| Crystal | Functional | Result |
|---|---|---|
| Ti$_3$AlC$_2$ (0001)/InSb (111)B, coincidence cell 2 | r²SCAN+rVV10 | d$_{min}$ (film–substrate) 2.82 Å; interfacial dipole energy -0.252 eV |
| NdPt$_2$ (110)/cubic CdSe (110) | r²SCAN+rVV10 | d$_{min}$ (film–substrate) 2.53 Å; interfacial dipole energy -0.682 eV |
| Al (100)/CuPN$_2$ (110), coincidence cell 3 | r²SCAN+rVV10 | d$_{min}$ (film–substrate) 1.88 Å; interfacial dipole energy -0.627 eV |
| PrMg (100)/CaSb$_2$O$_6$ (10$\bar{1}$1) | r²SCAN+rVV10 | d$_{min}$ (film–substrate) 1.98 Å; interfacial dipole energy -1.74 eV |
| TiN (100)/Rb$_2$P$_3$ (111) | r²SCAN+rVV10 | d$_{min}$ (film–substrate) 2.63 Å; interfacial dipole energy 0.805 eV |
| Fm-3m HfC(100) on F-43m BN(100) | r²SCAN+rVV10 | d$_{min}$ (film–substrate) 1.58 Å; interfacial dipole energy -0.657 eV |
| NiSi (111)/Al$_2$Ge$_2$O$_7$ (100) | r²SCAN+rVV10 | d$_{min}$ (film–substrate) 1.63 Å; interfacial dipole energy -1.65 eV |
| F-43m TiNiSn(100) on Fd-3m ZnGa2O4(100), fit 2 | r²SCAN+rVV10 | d$_{min}$ (film–substrate) 1.85 Å; interfacial dipole energy -0.672 eV |
| TbZn (110)/trigonal SiO$_2$ (10$\bar{1}$0) | r²SCAN+rVV10 | d$_{min}$ (film–substrate) 2.08 Å |
| NiAs (10$\bar{1}$0)/orthorhombic BiVO$_4$ (010) | r²SCAN+rVV10 | d$_{min}$ (film–substrate) 2.63 Å; interfacial dipole energy -0.408 eV |
| NdSe (100)/CdSiAs$_2$ (101) | r²SCAN+rVV10 | d$_{min}$ (film–substrate) 2.89 Å; interfacial dipole energy -1.99 eV |
| Pt$_2$Si$_3$ (10$\bar{1}$0)/CdP$_2$ (100) | r²SCAN+rVV10 | d$_{min}$ (film–substrate) 2.29 Å; interfacial dipole energy 1.13 eV |
| Au (111)/KH (100) | r²SCAN+rVV10 | d$_{min}$ (film–substrate) 1.65 Å; interfacial dipole energy 2.74 eV |
| P63/mmc Hf(0001) on P-4m2 Si3Ge(112) [diamond structure (110)] | r²SCAN+rVV10 | d$_{min}$ (film–substrate) 2.56 Å; interfacial dipole energy -0.0625 eV |
| Pb (100)/BAs (110) | r²SCAN+rVV10 | d$_{min}$ (film–substrate) 2.51 Å; interfacial dipole energy -1.43 eV |
| rhombohedral LaAlO$_3$ (01$\bar{1}$2)/Sc$_4$C$_3$ (100) | r²SCAN+rVV10 | d$_{min}$ (film–substrate) 1.92 Å |
| δ-NbN (100)/Cu$_2$ZnSiS$_4$ (110) | r²SCAN+rVV10 | d$_{min}$ (film–substrate) 2.59 Å; interfacial dipole energy -1.03 eV |
| V (100)/InBr (010), coincidence cell 2 | r²SCAN+rVV10 | d$_{min}$ (film–substrate) 2.57 Å; interfacial dipole energy 0.452 eV |
| Pnma TcP3(100) on F-43m InAs(100) | r²SCAN+rVV10 | d$_{min}$ (film–substrate) 2.26 Å; interfacial dipole energy -0.128 eV |
| AlP (110)/Ge (100), coincidence cell 4 | r²SCAN+rVV10 | d$_{min}$ (film–substrate) 2.32 Å; interfacial dipole energy -0.0195 eV |
| Pa-3 PdAs2(100) on Fm-3m NaBr(100) | r²SCAN+rVV10 | d$_{min}$ (film–substrate) 3.06 Å; interfacial dipole energy 0.369 eV |
| NbIr$_3$ (100)/ZrSe$_2$ (0001) | r²SCAN+rVV10 | d$_{min}$ (film–substrate) 2.44 Å; interfacial dipole energy -0.157 eV |
| In$_2$Se$_3$ (10$\bar{1}$0)/BiPO$_4$ (10$\bar{1}$0) | r²SCAN+rVV10 | d$_{min}$ (film–substrate) 2.10 Å |
| ThNi$_2$ (10$\bar{1}$0)/CdTe (110) | r²SCAN+rVV10 | d$_{min}$ (film–substrate) 2.51 Å; interfacial dipole energy 0.468 eV |